DFT results

According to r2SCAN on HSE06 geometries, Cu on Zn's site next to a vacancy of O in wurtzite ZnO (P63mc) (charge +2, spin 1/2, about Cs symmetry, nucleus: O with 4 Zn at 1.97 to 1.98 Å, 5.07 Å from the atom with the most spin) has a quadrupole coupling eQVzz/h of ¹⁷O of -0.64 MHz and a net spin on the atom (in its Voronoi cell) of 0.008 electrons.
According to harmonic transition-state theory on rev-vdW-DF2, the surface reaction Pt(CO)2(a) → Pt(CO)(a) + CO(a) over Si-terminated PtSi(011) (axes b < a < c) (remark: this method missed its lab check on barriers) has a log10 of the forward rate constant in s⁻¹ (200 °C) of 5.7, a log10 of the forward rate constant in s⁻¹ (300 °C) of 6.9, a log10 of the forward rate constant in s⁻¹ (400 °C) of 7.7 and a log10 of the backward rate constant in s⁻¹ (300 °C, per site at unit coverages) of 9.5.
At the HSE06 (partly with r2SCAN force constants) + T-matrix and Boltzmann transport level, F at the N position (FN) in hexagonal gallium nitride (q = +2, w/o free-carrier scattering, directional avg.) (remark: the same calculation in r2SCAN missed its lab check on dopants that give free carriers; the defect's scattering is probably a little low) shows a lattice thermal conductivity at 300 K (1e17 defects/cm³) of 238 W/(m K), a lattice thermal conductivity at 300 K (1e18 defects/cm³) of 233 W/(m K), a lattice thermal conductivity at 300 K (1e19 defects/cm³) of 201 W/(m K), a lattice thermal conductivity at 300 K (1e20 defects/cm³) of 118 W/(m K) and a lattice thermal conductivity at 300 K (1e21 defects/cm³) of 51.7 W/(m K).
According to PBEsol on rescaled r2SCAN geometries, a freestanding 0.44-nm-thick (100)-oriented thin film of cobalt disilicide (Fm-3m, #225) (3-layer slab, Si-terminated on both sides) (remark: this method missed its lab check on elements' work functions) has a work function of 4.66 eV.
According to binary-encounter-Bethe (BEB) theory on Hartree-Fock orbitals with an ωB97M-V threshold, gaseous InCl(OH2) (name: aquachloroindium) (remark: not checked against measurements) has an electron-impact ionization rate coefficient (Maxwellian electrons, kT = 2 eV) of 3.9e-16 m³/s, an electron-impact ionization rate coefficient (Maxwellian electrons, kT = 3 eV) of 2.8e-15 m³/s, an electron-impact ionization rate coefficient (Maxwellian electrons, kT = 5 eV) of 1.6e-14 m³/s and an electron-impact ionization rate coefficient (Maxwellian electrons, kT = 10 eV) of 7.4e-14 m³/s.
At the r2SCAN meta-GGA level, an O atom (bonded to 2 In and 1 Ga; 3.26 Å from the defect) at an O vacancy holding two H (charge +2; as one H on metal and a hydroxyl; the missing O was bonded to 1 In, 1 Ga and 2 Zn; nearest metals In at 2.0 Å, Zn at 2.2 Å, Zn at 2.4 Å, Ga at 2.6 Å and Zn at 3.5 Å) in amorphous In-Ga-Zn oxide (In:Ga:Zn = 1:1:2) (remark: such values missed their lab check; a learned potential made the glass; includes a lasting rearrangement of the glass; the sign means little, as η is near 1) shows a quadrupole coupling C_Q of ¹⁷O of 3.60 MHz and a field-gradient asymmetry η of 0.90.
At the r2SCAN+rVV10 level, the reaction Ru(tmm)(CO)3 → Ru(tmm)(CO)2* + CO (Ru(tmm)(CO)3 = tricarbonyl(trimethylenemethane)ruthenium) at a full inhibitor layer of acetic acid (bound by AcOH + OH* → C2H3O2* + H2O; 3.8 per nm²), less one molecule per cell, on disordered RuO2 adlayer on Ru(0001) with surface OH coverage of 3.8 per nm² (model of native RuOx on Ru) (1.57 nm² periodic slab model) (remark: not checked against measurements; one patch of a glass that a learned potential made; the reference layer relaxed to a lower form) shows a reaction energy (from the separated reactants to the separated products) of 0.65 eV.
According to HSE06 hybrid DFT, regular Zn-O bond near the a-HfO2/a-InGaZn4O7 interface (1.9 Å into the amorphous InGaZn4O7 from interface 2, total charge 0, reaction: Zn-O + H2O → Zn-OH + H-O) (remark: one path at one site in one model; not checked against measurements) has an energy of the initial state relative to the neutral site alone and H2O in the gas of -0.26 eV, an energy of the transition state relative to the neutral site alone and H2O in the gas of 0.57 eV and an energy of the final state relative to the neutral site alone and H2O in the gas of 0.21 eV.
According to r2SCAN+rVV10, perovskite BaTiO3 with 1 Ba replaced by Ca in a supercell of 8 formula units (R3m, cell relaxed at zero pressure) (remark: not checked against measurements; functionals give different space groups) has a mean bond length of Ba of 2.822 Å, a shortest bond of Ba of 2.754 Å, an effective coordination number of Ba of 11.9, a largest displacement of Ba from its ideal site of 0.11 Å, a mean bond length of Ca of 2.690 Å and a shortest bond of Ca of 2.509 Å.
At the r2SCAN + T-matrix and Boltzmann transport level, Ti at the Si position (TiSi) in 3C-silicon carbide (with 1 × 10²⁰ cm⁻³ of charge-neutral defects) (remark: this method missed its lab check; may not be converged in the phonon mesh) shows a lattice thermal conductivity at 300 K (with only the defect's mass change) of 365 W/(m K) and a lattice thermal conductivity at 300 K (with only the defect's force-constant change) of 340 W/(m K).
At the r2SCAN-D4//ωB97X-D3(BJ) level, the gas-phase ion-pair formation e⁻ + PdO(OH) → Pd(OH)⁺ + O⁻ + e⁻ (remark: not checked against measurements) shows a thermochemical threshold energy at 0 K of 10.75 eV.
According to rev-vdW-DF2, a single S-for-Al substitution in the terminating Al plane of RuAl(100) (remark: this method missed its lab check on pure metals) has a substitution energy (S taken from gaseous H2S minus H2, Al returned to solid Al) of -0.11 eV and a segregation energy (from the like site 5.8 Å deep, negative if this site is favored) of -1.39 eV.
At the DFT (PBEsol) level, tetragonal (P42/nmc) Hf0.5Zr0.5O2 with B on 6.25% of the cation sites and compensating vacancies on 1.56% of the O sites (stress-free, one quasi-random Hf15Zr15B2O63 cell) (remark: not checked against measurements; the tetragonal cell is distorted, and is tetragonal only on average) shows a calculated band gap (counting any defect levels) of 3.88 eV.
At the HSE06 hybrid DFT level, an O-site vacancy neighboring a La-site vacancy (VO–VLa) in hexagonal lanthanum oxide (P-3m1, #164) (charge -2, spin 1/2, on the O site with 4 La at a mean 2.39 Å, about Cs symmetry, nucleus: La with 7 O at 2.36 to 2.75 Å, 5.51 Å from the atom with the most spin) (remark: the isotropic part lacks core polarization) shows an isotropic ¹³⁹La hyperfine coupling a of 11.1 MHz and an axial ¹³⁹La hyperfine coupling b (A∥ = a + 2b) of 0.39 MHz.
At the optB88-vdW//rev-vdW-DF2 level, CH3CH(CH3)NCHCHNC(CH2)CH3* on Al/Ni-terminated NiAl(110) (remark: the same calculation in rev-vdW-DF2 missed its lab check on binding energies) shows a harmonic free energy of adsorption at 10 Pa (200 °C) of -0.81 eV, a harmonic free energy of adsorption at 10 Pa (300 °C) of -0.47 eV and a harmonic free energy of adsorption at 10 Pa (400 °C) of -0.13 eV.
According to TASK on r2SCAN geometries, Sb-doped 3C-SiC (F-43m) with 6.25% of the C sites substituted (3.0×10²¹ cm⁻³) (periodically repeated neutral dopants, lattice constants fixed at the undoped r2SCAN values, no SOC) (remark: the same calculation in HSE06 missed its lab check) has a calculated change in the band gap (undoped host with as many electrons in jellium) of -0.087 eV, an optical effective mass (undoped host with as many electrons in jellium) of 0.382 m_e and a unscreened plasma energy (undoped host with as many electrons in jellium) of 3.30 eV.
At the LAK on r2SCAN geometries level, a Ga atom (bonded to 5 O; 3.75 Å from the defect) at interstitial H (charge -1; as H on metal; nearest metals Zn at 1.7 Å, Zn at 1.8 Å, Zn at 3.5 Å, Ga at 3.6 Å and In at 3.7 Å) in a-InGaZnO4 at a low density of 5.24 g/cm³ (remark: such values missed their lab check; a learned potential made the glass; usually not the lowest form at this charge; includes a lasting rearrangement of the glass) shows a quadrupole coupling C_Q of ⁷¹Ga of -5.4 MHz.
According to LAK + Boltzmann transport with a constant mean free path, BaGa4 (I4/mmm) (r2SCAN structure) (remark: not checked against measurements) has a transverse orbital magnetoresistance Δρ/ρ (averaged over three axes, with field times mean free path at 100 T nm) of 4.9 %, a transverse orbital magnetoresistance Δρ/ρ (averaged over three axes, with field times mean free path at 1000 T nm) of 73 %, a longitudinal orbital magnetoresistance Δρ/ρ (averaged over three axes, with field times mean free path at 100 T nm) of 3.0 % and a longitudinal orbital magnetoresistance Δρ/ρ (averaged over three axes, with field times mean free path at 1000 T nm) of 30 %.
According to r2SCAN meta-GGA, interstitial In in zinc-blende InP (F-43m) (charge +1, atom: In with 4 P at 2.53 to 2.69 Å and 1 In at 3.09 Å, bonded to the defect's own In) has a Bader charge of In (ground state) of 0.81 e and a change in the Bader charge of In (from the perfect crystal) of -0.01 e.
According to LC-ωPBE-D3(BJ)/SMD//B3LYP-D4, HF attack on SiH3–OSiH3 (molecular model of hydridosilsesquioxane) in water with cleavage of the Si–O bond (3 extra explicit H2O, [etchant] = 1 M, associative pathway) (remark: this method missed its lab check; the change with temperature is unreliable) has a log10 of the Eyring rate per bond in s⁻¹ (80 °C, 1 mol/L of etchant) of 3.8.
At the PBEsol on HSE06 geometries level, an N dangling bond (backed by two Si) (charge +1; 3.5 Å into the amorphous Si3N4 from the interface at the metal face (0001) of Al0.25Ga0.75N; nearest its centre are N at 0.0 Å, N at 1.6 Å and Si at 1.7 Å) in a stack of Si3N4 on polar Al0.25Ga0.75N surfaces (remark: atoms' shifts narrowly missed their lab check; one small model of the interface) shows an initial-state N 1s binding-energy shift caused by the defect (one atom 2.9 Å from the defect's centre, the lower in value of 2 sorts there) of 0.17 eV, an initial-state N 1s binding-energy shift caused by the defect (one atom 2.9 Å from the defect's centre, the higher in value of 2 sorts there) of 0.50 eV, an initial-state Si 2p binding-energy shift caused by the defect (one atom 3.0 Å from the defect's centre) of 0.78 eV, an initial-state N 1s binding-energy shift caused by the defect (one atom 3.0 Å from the defect's centre, the 3rd highest in value of 3 sorts there) of 0.34 eV, an initial-state N 1s binding-energy shift caused by the defect (one atom 3.0 Å from the defect's centre, the 2nd highest in value of 3 sorts there) of 0.46 eV and an initial-state N 1s binding-energy shift caused by the defect (one atom 3.0 Å from the defect's centre, the highest in value of 3 sorts there) of 0.68 eV.
At the HSE06 on r2SCAN geometries level, an In atom (bonded to 6 O; 3.80 Å from the defect) at interstitial H (charge -1; as a hydroxyl; nearest metals In at 2.4 Å, In at 2.5 Å, In at 2.6 Å, In at 2.9 Å and In at 3.1 Å) in amorphous indium gallium zinc oxide with an atomic ratio of In:Ga:Zn = 10:1:1 (remark: such values missed their lab check, which had only other elements; a learned potential made the glass; it may ionize in a larger cell; metals trap two of the electrons, and in HSE06 such forms are almost never as stable as charge +1) shows a quadrupole coupling C_Q of ¹¹⁵In of -370 MHz.
At the r2SCAN+rVV10 level, the reaction Ru(EtCp)2 → C14H17Ru* + H* (by C-H scission; Ru(EtCp)2 = bis(ethylcyclopentadienyl)ruthenium) at a full inhibitor layer of butanethiol (bound by BuSH → C4H9S* + ½ H2; 5.9 per nm²) on bare Mo(110) (1.54 nm² cell) (remark: not checked against measurements; from a constrained structure, not a true saddle; the inhibitors move aside, over an unknown barrier) shows a transition-state energy (relative to the separated reactants) of 4.16 eV, an activation barrier (from the adsorbed state) of 4.68 eV and a shift of the transition-state energy by the inhibitor (inhibited less uninhibited surface, each at its best site) of 7.26 eV.
According to r2SCAN ΔSCF on r2SCAN+rVV10 geometries, a Br atom (bonded to Al; accepting an H bond from O; one of 3 alike) of intact adsorbed AlBr3 on (0001)-oriented α-Al2O3 with its surface hydroxylated to 15.3 bridging OH per nm² (surface concentration Γ = 0.73 nm⁻²) (remark: its lab check passed, but had no case like this) has a core-level Br 3d5/2 binding energy (from the vacuum level of the adsorbate-free surface, calibrated to one measured line) of 72.24 eV.
According to HSE06 on r2SCAN geometries, an In atom (neighbours O at 2.02, 2.08 and 2.11 Å; H at 1.82 Å; nearest metal Ga at 2.96 Å; 1.82 Å from the defect) at an O vacancy holding one H (charge +1; as H on metal; the missing O was bonded to 2 In, 1 Ga and 1 Zn; nearest metals In at 2.1 Å, In at 2.2 Å, Ga at 2.2 Å, Zn at 2.6 Å and Zn at 3.6 Å) in amorphous indium gallium zinc oxide with an atomic ratio of In:Ga:Zn = 1:3:2 (remark: such values missed their lab check, which had only other elements; a learned potential made the glass; the sign means little, as η is near 1) has a quadrupole coupling C_Q of ¹¹⁵In of 245 MHz and a field-gradient asymmetry η of 0.97.
At the HSE06 (relaxed in HSE06) + transition-state theory with r2SCAN prefactors level, H interstitial in 3:1:2 (In:Ga:Zn) amorphous In-Ga-Zn oxide (sample #2, 168 atoms) (remark: a learned potential made the glass; the activation energy is too high, to judge by measurements; the highest saddle's energy is only estimated) shows an activation energy of the defect's diffusivity (charge +1, 100 to 400 °C) of 1.55 eV and a log10 of the diffusivity's Arrhenius prefactor in cm²/s (charge +1, 100 to 400 °C) of -1.0.
At the optB88-vdW//rev-vdW-DF2 level, the reaction Ta(NH3)F2* → Ta(NH2)(HF)F* on N-terminated ε-TaN(10-11) (remark: the same calculation in rev-vdW-DF2 missed its lab check; only an estimate, as no saddle converged; further bonds break past the saddle) shows an activation barrier from the adsorbed reactant of 2.25 eV.
According to harmonic transition-state theory on r2SCAN+rVV10//rev-vdW-DF2, the reaction CHCHCHCHCHC* + O* → CCHCHCHCHC* + OH* on the Rh(111) surface (remark: the same calculation in rev-vdW-DF2 missed its lab check on barriers; the slab's lower magnetic state isn't used) has a log10 of the forward rate constant in s⁻¹ (200 °C, per site at unit coverages) of -0.7, a log10 of the forward rate constant in s⁻¹ (300 °C, per site at unit coverages) of 1.7, a log10 of the forward rate constant in s⁻¹ (400 °C, per site at unit coverages) of 3.5 and a log10 of the backward rate constant in s⁻¹ (300 °C, per site at unit coverages) of 1.8.
According to PBE0-D3(BJ)//ωB97X-D3(BJ), the gas-phase silylation reaction Si(OCH3)4 + Si2H6 → CH3OSi(OCH3)(SiH3)OCH3 + SiH3OCH3 (remark: not checked against measurements) has a reaction enthalpy at 298 K of 46.4 kJ/mol.
At the transition-state theory on ωB97M-V//r2SCAN+rVV10 level, the reaction O-H* + Hf(NMe2)4 → O-Hf(NMe2)3* + HNMe2 (Hf(NMe2)4 = tetrakis(dimethylamido)hafnium) at a full inhibitor layer of bis(dimethylamino)dimethylsilane (bound by SiMe2(NMe2)2 + H* → SiC4H12N* + C2H7N; 2.1 per nm²), less one molecule per cell, on amorphous SiO2 surface with an OH density of 4.1 nm⁻² (in-plane cell area 1.45 nm², pressure of the gas 10 Pa) (remark: not checked against measurements; from a constrained structure, not a true saddle; one patch of a glass that a learned potential made; the reference layer relaxed to a lower form; the slab has a lower form; with estimated vibrations) shows a Arrhenius activation energy of the reaction from the adsorbed state (250 °C) of 0.14 eV, a log10 of the rate constant of the reaction from the adsorbed state in s⁻¹ (250 °C) of 8.5, a log10 of the reverse rate constant in s⁻¹ (250 °C) of -0.7 and a log10 of the reaction probability per collision (250 °C) of -3.2.
According to r2SCAN+rVV10//rev-vdW-DF2, the reaction 9/2 [Cu(Me-amd)]2(g) + 13 Al(CH3)3(g) → Cu9Al4(s) + 9 Al(Me-amd)(CH3)2(g) + 21 CH3(g) (Me-amd: N,N'-dimethylacetamidinate) (remark: this method missed its lab check, putting depositions too far uphill) has an electronic reaction energy of 11.03 eV, a reaction free energy with each gas at 1 bar (200 °C) of 0.88 eV, a reaction free energy with each gas at 1 bar (300 °C) of -0.90 eV and a reaction free energy with each gas at 1 bar (400 °C) of -2.67 eV.
According to optB88-vdW//r2SCAN+rVV10, the reaction Hf(MeCp)2Me(OMe) → C14H19HfO* + H* (by C-H scission; Hf(MeCp)2Me(OMe) = methoxo(methyl)bis(methylcyclopentadienyl)hafnium) at a full inhibitor layer of bis(dimethylamino)dimethylsilane (bound by SiMe2(NMe2)2 → SiC6H17N2* + ½ H2; 1.9 per nm²) on bare (0001) face of ruthenium (1.57 nm² periodic slab model) (remark: not checked against measurements; the inhibitors move aside, over an unknown barrier) has a transition-state energy (relative to the separated reactants) of 0.73 eV, an activation barrier (from the adsorbed state) of 1.74 eV, a shift of the transition-state energy by the inhibitor (inhibited less uninhibited surface, each at its best site) of 2.31 eV and a reaction energy (from the separated reactants to the adsorbed products) of 0.09 eV.